DFT results

According to GGA-PBEsol, Ag2CuSn [Pmn21] ((100)-plane biaxial strain: +0.8%) has a longest Cu bond length in the first coordination shell of 2.967 Å and a perpendicular strain ε⊥ along the (100) normal of -0.953 %.
According to GGA-PBEsol, CuGaW2O8 [P2] ((100)-plane biaxial strain: -1.5%) has a longest Cu bond length in the first coordination shell of 2.169 Å and a perpendicular strain ε⊥ along the (100) normal of 1.575 %.
At the r²SCAN level, Cu5NiSn2 [Amm2] shows a longest Cu bond length in the first coordination shell of 2.952 Å.
According to GGA-PBE, K2CuAs [Cmcm] ((001)-plane biaxial strain: -1.5%) has a longest Cu bond length in the first coordination shell of 2.352 Å and a perpendicular strain ε⊥ along the (001) normal of 1.386 %.
According to GGA-PBEsol, CuFePt2F12 [P-1] (uniaxially strained by -0.75% along [100]) has a longest Cu bond length in the first coordination shell of 2.035 Å and an average transverse strain of 0.129 %.
According to GGA-PBE, Ni3AgCu2Bi2 [Pmm2] has a longest Cu bond length in the first coordination shell of 2.902 Å.
At the GGA-PBEsol level, AgCuAs2S2 [Pmc21] shows a longest Cu bond length in the first coordination shell of 2.411 Å.
According to GGA-PBE, CuGe2N3 [Cmc21] ((001)-plane biaxial strain: -1.6%) has a longest Cu bond length in the first coordination shell of 2.141 Å and a perpendicular strain ε⊥ along the (001) normal of 0.921 %.
At the GGA-PBE level, CuGeO2 [Cmc21] ((001)-plane biaxial strain: -3%) shows a longest Cu bond length in the first coordination shell of 2.074 Å and a perpendicular strain ε⊥ along the (001) normal of 1.573 %.
At the GGA-PBE level, NiCuZn2 [Pmmm] ((010)-plane biaxial strain: -1.2%) shows a longest Cu bond length in the first coordination shell of 2.684 Å and a perpendicular strain ε⊥ along the (010) normal of 2.177 %.
According to GGA-PBEsol, CoCu3 [Cmmm] (uniaxially strained by +1% along [100]) has a longest Cu bond length in the first coordination shell of 2.552 Å and an average transverse strain of -0.315 %.
At the GGA-PBEsol level, Ni3Cu3Sn2 [Amm2] ((001)-plane biaxial strain: +2.4%) shows a longest Cu bond length in the first coordination shell of 2.990 Å and a perpendicular strain ε⊥ along the (001) normal of -2.295 %.
At the r²SCAN level, Cu2MnSn [Cmcm] ((100)-plane biaxial strain: -2.25%) (remark: doubtful) shows a longest Cu bond length in the first coordination shell of 3.100 Å.
At the rev-vdW-DF2 level, CuCl2 (copper(II) chloride) [Pnnm] ((010)-plane biaxial strain: -3%) shows a longest Cu bond length in the first coordination shell of 2.253 Å and a perpendicular strain ε⊥ along the (010) normal of 2.899 %.
At the GGA-PBEsol level, CuAl3 [C2/m] (uniaxially strained by +1.2% along [100]) shows a longest Cu bond length in the first coordination shell of 2.831 Å and an average transverse strain of -0.475 %.
At the GGA-PBEsol level, Ni3Cu5 [Cm] ((001)-plane biaxial strain: +2.25%) shows a longest Cu bond length in the first coordination shell of 2.576 Å and a perpendicular strain ε⊥ along the (001) normal of -2.592 %.